DFT results

Compound	System	Functional	Length of the shortest adsorbate-to-surface P-Cu bond [Å]	Largest Δr(P–C) upon adsorption [Å]
PMe3 adsorbed on bare Cu(111)	associative (non-dissociative) adsorption at 1.14 nm⁻²	r²SCAN+rVV10	2.23	-0.017